{"compound": "cubic Hg4Pd", "space_group": "Im-3m, #229", "method": "r²SCAN", "average Pd Bader charge [e]": -0.16, "average Hg Bader charge [e]": 0.04}
{"compound": "tetragonal CoNi6Rh", "space_group": "P4/mmm, #123", "method": "r²SCAN", "average Co Bader charge [e]": 0.23, "average Ni Bader charge [e]": 0.02, "average Rh Bader charge [e]": -0.33}
{"compound": "monoclinic F7Hg3Tl", "space_group": "C2/m, #12", "method": "r²SCAN", "average Tl Bader charge [e]": 0.93, "average Hg Bader charge [e]": 1.33, "average F Bader charge [e]": -0.70}
{"compound": "monoclinic Cl4InNbO", "space_group": "C2, #5", "method": "r²SCAN+rVV10", "average In Bader charge [e]": 0.86, "average Nb Bader charge [e]": 2.58, "average O Bader charge [e]": -1.05, "average Cl Bader charge [e]": -0.60}
{"compound": "hexagonal BaRh3Si2", "space_group": "P6/mmm, #191", "method": "r²SCAN", "average Ba Bader charge [e]": 1.25, "average Rh Bader charge [e]": -0.78, "average Si Bader charge [e]": 0.55}
{"compound": "tetragonal Rh4RuTi5", "space_group": "P4/mmm, #123", "method": "r²SCAN", "average Ti Bader charge [e]": 1.45, "average Ru Bader charge [e]": -1.45, "average Rh Bader charge [e]": -1.45}
{"compound": "La3RhIr2Sn3", "space_group": "P-62m", "method": "r²SCAN", "average La Bader charge [e]": 1.46, "average Rh Bader charge [e]": -1.08, "average Ir Bader charge [e]": -1.58, "average Sn Bader charge [e]": -0.04}
{"compound": "Ti2Ir3Zn", "space_group": "P4/mmm", "method": "r²SCAN", "average Ti Bader charge [e]": 1.59, "average Ir Bader charge [e]": -1.24, "average Zn Bader charge [e]": 0.55}
{"compound": "hexagonal Cu2In3PdSc3", "space_group": "P-62m, #189", "method": "r²SCAN", "average Sc Bader charge [e]": 1.54, "average Pd Bader charge [e]": -1.17, "average Cu Bader charge [e]": -1.17, "average In Bader charge [e]": -0.37}
{"compound": "orthorhombic N4Sc3Zr", "space_group": "Cmmm, #65", "method": "r²SCAN", "average Sc Bader charge [e]": 1.83, "average Zr Bader charge [e]": 2.17, "average N Bader charge [e]": -1.92}
{"compound": "tetragonal CoGe2SrZn", "space_group": "I-4m2, #119", "method": "r²SCAN", "average Sr Bader charge [e]": 1.37, "average Co Bader charge [e]": 0.00, "average Zn Bader charge [e]": 0.14, "average Ge Bader charge [e]": -0.76}
{"compound": "cubic Cu3Ga", "space_group": "Pm-3m, #221", "method": "r²SCAN", "average Cu Bader charge [e]": -0.08, "average Ga Bader charge [e]": 0.24}